First-principles data

compound & symmetry & case & experiment & theory & theoretical lowest direct bandgap [eV] \\
\hline
monoclinic WO3 & P21/c & +1% biaxial strain in the (001) plane & unstrained WO3 (P21/c): smallest direct gap 3.5 eV (direct optical gap, photoelectrochemical) & HSE06@PBE & 2.934 \\
ScInAl$_2$N$_4$ & #82 & under uniaxial strain of +2.4% in the [001] direction & - & r2SCAN & 3.213 \\
BiSbSe$_3$ & #62 & - & - & HSE06@PBE & 1.250 \\
InGaSe$_2$ & - & free-standing 2D crystal & - & rSCAN & 1.999 \\
TaPO5 & C2/c & -3.6% biaxial strain in the (100) plane & - & HSE06@PBE & 5.684 \\
Ru$_4$GeSi$_3$ & #146 & - & - & mBJ & 0.340 \\
Pb2HfTiO6 & P4mm & - & - & PBEsol & 2.681 \\
Cu2O & Pn-3m & +1.5% biaxial strain in the (001) plane & unstrained Cu2O (Pn-3m): band gap 2.17 eV (300 K, direct) & HSE06+D3(BJ) & 1.967 \\
Cd$_2$ZnTe$_3$ & #119 & -3% strain along the [001] axis, no transverse cell relaxation & - & PBEsol & 0.884 \\
Cd3SeTe2 & Imm2 & - & - & PBEsol0 & 2.003 \\
rutile titania & - & (110) in-plane biaxial strain of +3% & unstrained TiO2 (rutile, P42/mnm): smallest direct gap 3.2 eV & GW (G0W0 from PBE) & 3.172 \\
Ti$_3$SnO$_8$ & #12 & - & - & r2SCAN & 2.179 \\
PbHf2SiO8 & Pm & - & - & MS2 & 1.825 \\
SiSn & #186 & - & - & r²SCAN+D3(BJ)-ATM & 0.464 \\
LaBiLu$_2$O$_6$ & #156 & at 2.5 GPa & - & LAK & 2.878 \\
PbZnI$_4$ & #156 & - & - & PBE0@PBE & 3.392 \\